Calculated properties

WMoGeSi3 (P4mm); PBEsol; length of lattice vector a 3.223 Å; c lattice constant 7.919 Å
Li5CuCl6 (P3m1), Na_Li defect (site 2 of 5), 1/15 substitution; PBE; length of lattice vector a 3.944 Å; c lattice constant 19.02 Å; average bond length at the dopant site (4 nearest neighbors) 2.642 Å; relative change in volume per atom 1.973 %
Pt2Ni2SiGe3 (Pm); r2SCAN; length of lattice vector a 5.479 Å; cell parameter along the b axis 3.577 Å; c lattice constant 5.983 Å
ZrTa4C5 (R-3m), Cl substituting for C (site 2 of 3), 1 in 20; r2SCAN; length of lattice vector a 3.206 Å; c lattice constant 39.42 Å; average bond length at the dopant site (6 nearest neighbors) 2.517 Å; relative change in volume per atom 2.213 %